With DFT (r2SCAN), we obtain for CoNi2Al3 (P4/mmm, no. 123) (on the lattice of CoNi2Ga3) a density of states within about 0.2 eV of the Fermi energy of 0.409 states/eV per atom, a G_VRH of 95.50 GPa, a polycrystalline Young's modulus (Hill) of 241.1 GPa, a stiffness matrix element C12 of 103.4 GPa, a stiffness matrix element C13 of 137.4 GPa and a stiffness matrix element C44 of 133.9 GPa.
With DFT-LDA, we obtain for Ga5Al3PSb7 (Pmm2, no. 25) a formation energy of -0.2 eV/atom.
Calculations on Co2Cu4AgAl (Pmm2, no. 25) with MACE-MPA-0 (machine-learned potential) yield an average volume per atom of 13 Å³ per atom.
With DFT (PBEsol), we obtain for Pt3O8 (R-3, no. 148) (+1% biaxial strain in the (0001) plane) a density of states within about 0.4 eV of the Fermi energy of 0.655 states/eV per atom, a strain energy per atom of 1.469 meV atom⁻¹ and a direction-averaged in-plane stress σ_ip (positive for tension) of 2.507 GPa.
With hybrid DFT (HSE06), we obtain for In3VO7 (R3m, no. 160) a computed VBM–CBM gap of 4.3 eV.
With TASK, we obtain for HP1-SiS2 (+2.4% shear strain between [010] and [100]) a computed lowest direct bandgap of 4.629 eV.
With hybrid DFT (HSE06), we obtain for Hf2PtGe (P21/m, no. 11) a density of states within about 0.2 eV of the Fermi energy of 0.429 states/eV per atom.
Calculations on GeSc2Te4 (I-4, no. 82) with DFT (r2SCAN) yield a formation energy of -0.8 eV/atom.
With MACE-MPA-0 (machine-learned potential), we obtain for CaCuOS (P63mc, no. 186) a stiffness matrix element C44 of 25.37 GPa, a ν_H of 0.329, a polycrystalline P-wave velocity of 5.529 km s⁻¹, an aggregate shear-wave velocity V_S of 2.794 km s⁻¹ and a Debye temperature from elastic constants of 365.4 K.
With revTPSS, we obtain for MoW (P4/nmm, no. 129) a density of states within about 0.2 eV of the Fermi energy of 0.530 states/eV per atom and a mean Fermi velocity ⟨v_F⟩ of 5.099 10⁵ m/s.
Calculations on ScTe2 (Immm, no. 71) (+1% uniaxial strain along [010]) with MS-B86bl yield a computed VBM–CBM gap of 0.0 eV.
Calculations on In4GaN4As (I-4m2, no. 119) with GFN1-xTB (tight binding) (remark: without LO-TO splitting) yield a maximum zone-center phonon frequency (no LO-TO splitting) of 448 1/cm.
Calculations on C13H10N4O5 (C2, no. 5) (+3% biaxial strain in the (010) plane) with HSE06+D3 yield a computed lowest direct bandgap of 3.110 eV, a strain energy per atom of 0.765 meV atom⁻¹ and a direction-averaged in-plane stress σ_ip (positive for tension) of 0.794 GPa.
Calculations on Sr5Bi2OS (P4/mmm, no. 123) with hybrid DFT (HSE06) yield a mass per unit volume of 5.286 g/cm³, an avg. NN distance r_NN of 2.913 Å, an a-axis lattice constant of 4.913 Å, a unit-cell parameter c of 11.77 Å and a ⟨d⟩ from the S site to its 2 NNs of 2.879 Å.
Calculations on Cd3Zn2S5 (I-4m2, no. 119) with Stillinger-Weber (force field) yield a stiffness matrix element C44 of 33.19 GPa, a ν_H of 0.291, a polycrystalline P-wave velocity of 5.037 km s⁻¹, an aggregate shear-wave velocity V_S of 2.736 km s⁻¹ and a Debye temperature from elastic constants of 321.1 K.
With TASK, we obtain for Y2SnTe4 (Cm) (at 1 GPa) a direction-averaged hole mass m_h (harmonic mean) of 0.689 m0.
Calculations on MnPtPdNi (P2/m, no. 10) with WC yield a density of states within about 0.2 eV of the Fermi energy of 0.775 states/eV per atom, a mean Fermi velocity ⟨v_F⟩ of 3.831 10⁵ m/s, a spin polarisation near the Fermi level of -19.51 % and a largest local spin magnetic moment μ_spin of 3.811 μ_B.
Calculations on MgScIr4 (F-43m, no. 216) (+0.5% uniaxial strain along [111]) with PET-OMat-S (machine-learned potential) yield an average volume per atom of 17 Å³ per atom.
Calculations on C4Cl3CoO4Ge (R3) (at 1 GPa) with r²SCAN+D3(BJ) yield an average electron effective mass of 2.15 m0.
With DFT (PBEsol), we obtain for MgVF5 (C2/c, no. 15) (on the lattice of MgInF5) a largest local spin magnetic moment μ_spin of 1.877 μ_B.
With N12, we obtain for ScNi7O12 (Im-3, no. 204) (remark: doubtful) an average volume per atom of 9 Å³ per atom.
With MEAM (force field), we obtain for MnFe6Ni (Pmm2, no. 25) a lowest q = 0 optical phonon frequency ν_opt (minus sign if imaginary) of 80.17 1/cm.
With GFN1-xTB (tight binding), we obtain for Ti2S3 (R-3, no. 148) (+3% uniaxial strain along [11-20]) an average volume per atom of 18 Å³ per atom.
With hybrid DFT (HSE06), we obtain for InGa4AlAs6 (Pmm2, no. 25) a computed VBM–CBM gap of 1.3 eV.